Formula; Space group; Method; Work function φ [eV]
hexagonal Fe3GaSn2(20-21) surface; P6/mmm, hexagonal; r2SCAN; 4.37